Calculated properties

With r2SCAN meta-GGA, we obtain for the nickel platinum germanide NiPtGe2 (#26) a volume of 15 Å³/atom.
With r2SCAN+rVV10, we obtain for Cs2SrCaI6 (Fm-3m) an energy above hull of 43 meV/atom, a cohesive energy of 3.29 eV/atom, a density of 3.96 g/cm³ and a formation energy with spin-orbit coupling of -1.825 eV/atom.
With r2SCAN meta-GGA, we obtain for CaTaF7 (P21/m) an elastic constant (C46) of 1.7 GPa.
Calculations on the calcium cobalt gold nitride Ca2CoAuN (#123) with r2SCAN meta-GGA yield a resistivity times mean free path along worst axis of 19.2 ×10⁻¹⁶ Ω m².
Calculations on the scandium magnesium palladium germanide Sc3Mg3PdGe2 (#189) with r2SCAN meta-GGA yield a nearest neighbours (Mg–Pd) of 2.66 Å, a nearest neighbours (Mg–Ge) of 2.70 Å and a nearest neighbours (Sc–Ge) of 2.92 Å.
Calculations on Cs2SrCrCl6 (I4/mmm) with r2SCAN+U+rVV10 yield a net magnetic moment of 0.0 μB/atom.
With r2SCAN meta-GGA, we obtain for the strontium gadolinium bismuth oxide Sr2GdBiO6 (#14) a mean Bader basin volume (Sr) of 17.0 Å³, a mean Bader basin volume (Gd) of 14.2 Å³, a mean Bader basin volume (Bi) of 12.4 Å³ and a mean Bader basin volume (O) of 15.1 Å³.
Calculations on the Cr-Au-Ga compound CrAu8Ga2 (#12) with r2SCAN meta-GGA yield a nearest neighbours (Au–Ga) of 2.66 Å, a nearest neighbours (Au–Au) of 2.84 Å and a nearest neighbours (Cr–Au) of 2.84 Å.